Computed values

Task: estimate the DFT-LDA result for the (100) surface of Sc2Cu2Zn3 in C2/m (4.2 Å film) (remark: doubtful: it includes the strain energy of another functional's geometry).
Answer: surface energy per unit area 1.85 J m-2

Task: estimate the MACE-MPA-0 (machine-learned potential) result for magnesium on the zinc site (MgZn) in Ni6Zn2N in P4/mmm, No. 123 (1 out of 8).
Answer: substitutional energy -0.13 eV

Task: estimate the r2SCAN meta-GGA result for ScAlTe3 in R-3, No. 148.
Answer: elastic stiffness coefficient c44 19.75 GPa, mixing energy relative to Sc2Te3 and Al2Te3 in the R-3 structure 40.37 meV atom⁻¹, νH 0.262, longitudinal wave speed cL in a polycrystal 3.663 km s⁻¹, isotropic aggregate VS 2.081 km s⁻¹ and Debye temperature (elastic) 225.0 K

Q: What does r²SCAN+SOC give for InAl2B2As5 in Cm (remark: doubtful: it includes the strain energy of another functional's geometry)?
A: The heat of formation is -0.18 eV atom⁻¹.